Simulation summary

* amorphous SiO2 with 4.1 OH per nm², MoO2Cl2 adsorbed on a full inhibitor layer of dichlorodimethylsilane (bound by SiMe2Cl2 + H* → SiC2H6Cl* + HCl; 2.8 per nm²), 1.45 nm² cell, gas at 10 Pa: transition-state theory on ωB97M-V//r²SCAN+rVV10 (remark: not checked against measurements; one patch of a glass that a learned potential made; the slab has a lower form; with estimated vibrations) log10 θeq of the intact molecule at 400 °C, neglecting reactions -9.8
* Ag (fcc) sigma-9 (221)[1-10] symmetric tilt boundary containing Ni, Γ = 1/0.76 atoms/nm²: GGA-PBEsol (remark: only its sign in r2SCAN was checked against measurements) change in ideal work of separation per segregant atom, Rice-Wang thermodynamic model, segregant remaining at its as-fractured site (negative if embrittling) 0.45 eV
* Mg–Rb pair (neutral atoms, isolated), lowest-energy state found, with respect to the isolated atoms: scalar-relativistic LDA (remark: not checked against measurements) interaction energy ΔE_int at 0.5 Å 929.0 eV, interaction energy ΔE_int at 0.6 Å 537.4 eV, interaction energy ΔE_int at 0.7 Å 317.8 eV, interaction energy ΔE_int at 0.8 Å 199.2 eV, interaction energy ΔE_int at 0.9 Å 132.7 eV, interaction energy ΔE_int at 1 Å 92.54 eV
* bare TiSi2 (001) substrate (C54 phase), Cl atom (bonded to Al, and to Ti of the surface) of intact adsorbed AlMe2Cl, coverage 0.64 × 10¹⁴ cm⁻²: r²SCAN+rVV10 (remark: the thin slab distorts; the surface is metastable, as it has a lower form; at best metastable, as a reacted form is lower) bond length d(Cl-Al) 2.34 Å, chlorine–titanium bond distance to the surface 2.53 Å, vertical distance above the highest heavy atom of the adsorbate-free surface 2.5 Å